First-principles data

Calculations on Al₂Ga₉Ca₃ [Immm] with r2SCAN yield a mean Bader effective charge Q_B of Ca of 1.34 e, a mean Bader effective charge Q_B of Ga of -0.58 e and a mean Bader effective charge Q_B of Al of 0.62 e. With r2SCAN+rVV10, we obtain for Ba₂Po₃ [P1̄] a mean Bader effective charge Q_B of Ba of 1.38 e and a mean Bader effective charge Q_B of Po of -0.92 e. Calculations on AcAg₂NaF₈ [I422] with r2SCAN yield a mean Bader effective charge Q_B of Na of 0.92 e, a mean Bader effective charge Q_B of Ag of 1.26 e, a mean Bader effective charge Q_B of Ac of 2.50 e and a mean Bader effective charge Q_B of F of -0.74 e. With r2SCAN, we obtain for Ga₂Au₄CuSr [R3̄m] a mean Bader effective charge Q_B of Sr of 1.45 e, a mean Bader effective charge Q_B of Cu of 0.35 e, a mean Bader effective charge Q_B of Au of -0.73 e and a mean Bader effective charge Q_B of Ga of 0.55 e. With r2SCAN, we obtain for Ga₂ZnMg₃ [Cmmm] a mean Bader effective charge Q_B of Mg of 1.52 e, a mean Bader effective charge Q_B of Zn of -1.36 e and a mean Bader effective charge Q_B of Ga of -1.60 e. With r2SCAN, we obtain for AuPt₆Ni₂ [C2/m] a mean Bader effective charge Q_B of Ni of 0.53 e, a mean Bader effective charge Q_B of Pt of -0.16 e and a mean Bader effective charge Q_B of Au of -0.08 e. With r2SCAN+rVV10, we obtain for C₂₁H₁₄ClFO₂ [P1̄] a mean Bader effective charge Q_B of C of 0.10 e, a mean Bader effective charge Q_B of H of 0.08 e, a mean Bader effective charge Q_B of O of -1.20 e, a mean Bader effective charge Q_B of Cl of -0.24 e and a mean Bader effective charge Q_B of F of -0.68 e. Calculations on Ca₂Rb₂CsCl₇ [I4/mmm] with r2SCAN+rVV10 yield a mean Bader effective charge Q_B of Cs of 0.88 e, a mean Bader effective charge Q_B of Rb of 0.88 e, a mean Bader effective charge Q_B of Ca of 1.58 e and a mean Bader effective charge Q_B of Cl of -0.83 e. Calculations on Ga₃Pd₁₂Sb [P4/mmm] with r2SCAN yield a mean Bader effective charge Q_B of Pd of -0.23 e, a mean Bader effective charge Q_B of Ga of 0.68 e and a mean Bader effective charge Q_B of Sb of 0.70 e. With r2SCAN, we obtain for Au₅RhMg₆ [Cmmm] a mean Bader effective charge Q_B of Mg of 1.62 e, a mean Bader effective charge Q_B of Rh of -1.62 e and a mean Bader effective charge Q_B of Au of -1.61 e. Calculations on Ir₂K₃H₉ [P6₃/mmc] with r2SCAN yield a mean Bader effective charge Q_B of K of 0.83 e, a mean Bader effective charge Q_B of Ir of 0.12 e and a mean Bader effective charge Q_B of H of -0.30 e. Calculations on Au₃Y₁₀As₈O₁₀ [I4] with r2SCAN yield a mean Bader effective charge Q_B of Y of 2.13 e, a mean Bader effective charge Q_B of Au of -0.58 e, a mean Bader effective charge Q_B of As of -0.64 e and a mean Bader effective charge Q_B of O of -1.45 e. With r2SCAN, we obtain for Sn₆AuNi [R3̄] a mean Bader effective charge Q_B of Ni of -0.59 e, a mean Bader effective charge Q_B of Au of -0.83 e and a mean Bader effective charge Q_B of Sn of 0.24 e. With r2SCAN+rVV10, we obtain for Zr₂Ra₃S₇ [I4/mmm] a mean Bader effective charge Q_B of Ra of 1.56 e, a mean Bader effective charge Q_B of Zr of 2.20 e and a mean Bader effective charge Q_B of S of -1.30 e. With r2SCAN, we obtain for Rb₃PO₃S [R3c] a mean Bader effective charge Q_B of Rb of 0.85 e, a mean Bader effective charge Q_B of P of 3.38 e, a mean Bader effective charge Q_B of O of -1.59 e and a mean Bader effective charge Q_B of S of -1.17 e. Calculations on ScGaAl6 [Cmmm] with r2SCAN yield a mean Bader effective charge Q_B of Sc of 1.29 e, a mean Bader effective charge Q_B of Ga of -1.05 e and a mean Bader effective charge Q_B of Al of -0.04 e.